DFT results

Rh₂Te₃ (space group R-3) was studied in PBEsol, quasi-harmonic to first order, where its mean linear thermal expansion at 300 K by PBEsol equals 6.5 10⁻⁶/K, its mean linear thermal expansion from 300 to 1000 K by PBEsol equals 6.7 10⁻⁶/K and its mean Grüneisen parameter at 300 K by PBEsol equals 0.84. ScMoB₂ (space group Pnma) was studied in PBEsol, quasi-harmonic to first order, where its mean linear thermal expansion at 300 K by PBEsol equals 6.0 10⁻⁶/K, its mean linear thermal expansion from 300 to 1000 K by PBEsol equals 7.3 10⁻⁶/K, its mean Grüneisen parameter at 300 K by PBEsol equals 1.33 and its thermal pressure coefficient at 300 K by PBEsol equals 3.54 MPa/K. Within PBEsol, quasi-harmonic to first order, SrB3C3 (space group Pm-3n) is found to have a mean linear thermal expansion at 300 K by PBEsol of 6.2 10⁻⁶/K, a mean linear thermal expansion from 300 to 1000 K by PBEsol of 8.9 10⁻⁶/K, a mean Grüneisen parameter at 300 K by PBEsol of 1.46 and a thermal pressure coefficient at 300 K by PBEsol of 4.22 MPa/K. Within PBEsol, quasi-harmonic to first order, ordered Ga₀.₂Al₀.₈ (space group Cmcm) is found to have a mean linear thermal expansion at 300 K by PBEsol of 23.2 10⁻⁶/K and a mean Grüneisen parameter at 300 K by PBEsol of 2.16. Within PBEsol, quasi-harmonic to first order, Nowotny–Juza LiCdP is found to have a mean linear thermal expansion at 300 K by PBEsol of 15.7 10⁻⁶/K, a mean linear thermal expansion from 300 to 1000 K by PBEsol of 17.0 10⁻⁶/K, a mean Grüneisen parameter at 300 K by PBEsol of 1.35 and a thermal pressure coefficient at 300 K by PBEsol of 2.75 MPa/K. Within PBEsol, quasi-harmonic to first order, Al₃Ge₅Si₂As₂ (space group P-4m2) is found to have a mean linear thermal expansion at 300 K by PBEsol of 4.2 10⁻⁶/K, a mean linear thermal expansion from 300 to 1000 K by PBEsol of 5.0 10⁻⁶/K, a mean Grüneisen parameter at 300 K by PBEsol of 0.53 and a thermal pressure coefficient at 300 K by PBEsol of 0.88 MPa/K.